Simulation summary

We ran HSE06@PBE on the (010) surface of Ge2N2O (Cmc21) (11.6 Å film) and found that its electron affinity is 4.44 eV.
When the (11-20) surface of LiGaGe (P63mc) (4.2 Å film) is calculated with PBEsol, the electron affinity is 3.49 eV.
We ran HSE06@PBE on a (010)-oriented orthorhombic ordered Sn0.5Si0.5O2 surface (Cmmm) (9.6 Å thick) and found that its electron affinity is 5.05 eV.
When a (110)-oriented zinc-blende gallium monophosphide surface (21.1 Å thick) is calculated with WC, the electron affinity is 4.31 eV. In experiments on it, the electron affinity is 3.45 eV (single crystal, (110) face, cleaved surface, approximate preliminary value, photoemission).
When a (11-20)-oriented rhombohedral zinc silicon nitride surface (R3m) (9.2 Å thick) is calculated with PBE, the electron affinity is 4.28 eV.
We ran PBE0@PBE on the (101) surface of NaInTe2 (I4/mcm) (5.4 Å film) and found that its electron affinity is 2.54 eV.
We ran PBE on a (010)-oriented orthorhombic Ga3AsSb2 surface (Imm2) (19.3 Å thick) and found that its electron affinity is 4.36 eV.
When a (11-20)-oriented rhombohedral ordered Ge0.75Si0.25 surface (R3m) (9.8-Å-thick slab passivated with hydrogen) is calculated with r2SCAN, the electron affinity is 3.30 eV.
We ran HSE06 on a (11-20)-oriented hexagonal titanium(IV) oxide surface (P6222) (6.7 Å thick) and found that its electron affinity is 3.64 eV. Experimentally, TiO2 (rutile, P42/mnm) has an electron affinity of 3.9 eV (approximate).
When a (100) thin film of tin(IV) oxide (with a thickness of about 11 Å) is calculated with PBE+D3, the electron affinity is 6.63 eV.
We ran HSEsol on a (110)-oriented tetragonal TiWTe8 surface (P422) (9.1 Å thick) (remark: doubtful: the step to a band edge, which was taken from another method's bands, may not hold here) and found that its electron affinity is 3.99 eV.
When a (001)-oriented alpha-sodium vanadium trioxide surface (C2/c) (11.1 Å thick) is calculated with LDA, the electron affinity is 4.25 eV.
We ran r2SCAN on an isolated sheet of rhombohedral Bi2Te2Se (R-3m) (1-layer) and found that its electron affinity is 4.37 eV.
When a (010)-oriented orthorhombic sodium plumbite surface (P212121) (13.5 Å thick) is calculated with PBE, the electron affinity is 1.42 eV.
When the (110) surface of theta-Al2O3 (C2/m) (11.4 Å film) is calculated with PBE+D3(BJ), the electron affinity is 3.26 eV. Experiment gives Al2O3 (phase not stated) an electron affinity of 1.35 eV.
We ran LDA on the (11-20) surface of wurtzite SiGe (P63mc) (5.8 Å film, hydrogen-capped) and found that its electron affinity is 2.76 eV.
When an isolated sheet of orthorhombic arsenic (Cmce) (1-layer) is calculated with PBE+D3, the electron affinity is 3.83 eV.
We ran LDA+U on the (110) surface of beta-Zn2V2O7 (C2/m) (15.1 Å film) and found that its electron affinity is 5.22 eV.
When the (001) surface of galena (PbS) (Fm-3m) (14.8 Å film) is calculated with r2SCAN, the electron affinity is 3.35 eV. Experimentally, PbS (Fm-3m) has an electron affinity of 4.6 eV (300 K).
We ran LDA on a (11-20)-oriented trigonal CdHgSSe surface (P3m1) (4.2 Å thick) and found that its electron affinity is 4.02 eV.
We ran PBE+D3 on a sheet of Sn3S2Se4 (R3) (2 layers) (remark: doubtful) and found that its electron affinity is 5.38 eV.
We ran PBE on a (11-20)-oriented rhombohedral ordered GaP0.5Sb0.5 surface (R3m) (8.3 Å thick) and found that its electron affinity is 3.93 eV.
When a (100)-oriented orthorhombic ordered Si0.5Ge0.5O2 surface (Cmmm) (9.2 Å thick) is calculated with optB88-vdW, the electron affinity is 5.86 eV.
We ran PBE on a (010)-oriented orthorhombic ditantalum pentoxide surface (Pmmn) (19.7 Å thick) and found that its electron affinity is 4.53 eV. In the lab, Ta2O5 (phase not stated) shows an electron affinity of 3.3 eV.
We ran PBEsol on a (110)-oriented chalcopyrite silver selenogallate surface (4.2 Å thick) and found that its electron affinity is 3.79 eV.
We ran LDA on a (110)-oriented tetragonal ordered Hf0.5Zr0.5O2 surface (I41/a) (7.1 Å thick) and found that its electron affinity is 2.59 eV.
When a sheet of FePTe3 is calculated with HSEsol, the electron affinity is 4.70 eV.
When a (11-20)-oriented rhombohedral In4AlAs2Sb3 surface (R3m) (9.0 Å thick) is calculated with HSEsol, the electron affinity is 3.88 eV.
We ran PBEsol on a (0001)-oriented β-tritin tetranitride surface (8.6 Å thick) and found that its electron affinity is 5.74 eV.
We ran PBE on a (100)-oriented tetragonal K2CdSiSe4 surface (I-4) (3.8 Å thick) and found that its electron affinity is 3.56 eV.
When a (100)-oriented tetragonal hafnium(IV) oxide surface (5.3 Å thick) is calculated with LAK, the electron affinity is 2.00 eV. Experiment gives HfO2 (phase not stated) an electron affinity of 2.5 eV.
We ran optB88-vdW on the (010) surface of SnGeSeTe (R3m) (4.2 Å film) and found that its electron affinity is 4.09 eV.